Simulation summary

platinum dialuminide (I4/mmm, tetragonal) (lattice parameters set to CoAl2 values) was studied in PET-OMat-S (machine-learned potential), where its second-order elastic constant C11 equals 267.5 GPa, its second-order elastic constant C12 equals 289.6 GPa, its second-order elastic constant C13 equals 300.7 GPa, its second-order elastic constant C33 equals 188.5 GPa and its second-order elastic constant C44 equals 125.4 GPa.

Within MACE-MPA-0 (machine-learned potential), Ag3Br4Li (C2/m, monoclinic) is found to have a ΔEf of -0.7 eV per atom.

Within vdW-DF-cx, Mo5N6Ta (P-6m2, hexagonal) is found to have an electronic DOS in a window of about ±0.4 eV centered on the Fermi energy of 0.501 states/eV per atom.

Within GFN1-xTB (tight binding), HfO8Ti3 (Cmmm, orthorhombic) (+4.5% (010) biaxial strain, out-of-plane dimension fixed) is found to have a conduction-band effective mass of 1.73 m_e.

Within DFT-PBE, AlGaIn2S6 (R3, rhombohedral) is found to have a density of 4.232 g/cc, a mean nearest-neighbour (NN) spacing of 2.441 Å, an a of 6.408 Å, a c of 17.17 Å and a mean distance between the sulfur site and the 4 closest atoms of 2.568 Å.

TaNb2N3 (Cm) (+1.5% uniaxial strain along [010], other dimensions held) was studied in DFT-PBEsol, where its electronic DOS in a window of about ±0.2 eV centered on the Fermi energy equals 0.089 states/eV per atom, its strain energy Es equals 4.150 meV per atom and its stress along the uniaxial loading direction (positive for tension) equals 8.703 GPa.

CdZnAl4O8 (F-43m) was studied in MACE-MPA-0+D3(BJ) (machine-learned potential) (remark: without LO-TO splitting), where its top zone-centre optical mode equals 809 cm⁻¹.

GeO4Sn (Pmn2_1, orthorhombic) (uniaxially strained by +4.5% along [100]) was studied in DFT-PBEsol, where its conduction-band effective mass equals 0.16 m_e.